Computed values

| Crystal | Case | Method | Remark | W 4f7/2 BE (vs. EF, one-point calibration to experiment) [eV] | W 4f7/2 BE shift from the substrate signal [eV] |
|---|---|---|---|---|---|
| bare W(110) surface | surface W atom (bonded to 10 W, and to Cl and Ti of the adsorbate; 0.1 Å above the adsorbate-free surface's top heavy atom; one of 2 alike) beside the adsorbed product of the step TiCl3* → TiCl2* + Cl* (earlier: TiCl4 dissociates at its bond to Cl), coverage 0.88 × 10¹⁴ cm⁻² | RPBE ΔSCF on r²SCAN+rVV10 geometries | its lab check passed, but had no case like this; the product may have lower forms | 31.34 | -0.05 |